Calculated properties

r²SCAN+rVV10 gives the reaction [CHO2]* + Ru(tmm)(CO)3 → [CHO2]Ru(tmm)(CO)2* + CO (Ru(tmm)(CO)3 = tricarbonyl(trimethylenemethane)ruthenium) at a full inhibitor layer of HCOOH (bound by HCOOH + OH* → CHO2* + H2O; 4.1 per nm²) on amorphous SiO2 with 4.1 OH/nm² (slab cell with a surface area of 1.45 nm²) (remark: an unconfirmed saddle; one patch of a glass that a learned potential made; the slab has a lower form) a Bader charge of the reacting O atom at the transition state of -1.21 e, a Bader charge of the reacting Ru atom at the transition state of 0.88 e and a Bader charge of the reacting C atom at the transition state of 1.13 e.
harmonic transition-state theory on rev-vdW-DF2 predicts that the elementary step TiF4* + AlH3* → AlH3F* + TiF3* on Al-terminated Al3Ti(110) (remark: this method missed its lab check on barriers) has a log10(kf/s⁻¹) at 200 °C, per site at unit coverages of 2.3, a log10(kf/s⁻¹) at 300 °C, per site at unit coverages of 4.2, a log10(kf/s⁻¹) at 400 °C, per site at unit coverages of 5.5 and a log10 kb (s⁻¹ per site, unit coverages) at 300 °C of 8.7.